FeMn2Nb3 (#123) was studied in r²SCAN, where its 450 nm reflectance equals 61 %, its 550 nm reflectance equals 62 %, its 633 nm reflectance equals 62 % and its 650 nm reflectance equals 62 %.
FrSbTe3Zn (#63) was studied in r2SCAN+rVV10, where its solar energy absorption of an opaque layer equals 60 %, its visible light transmittance of a 10 nm film equals 35 %, its hyperbolic bandwidth equals 0.00 eV and its mean interband ε″ (800–2500 nm) equals 7.8.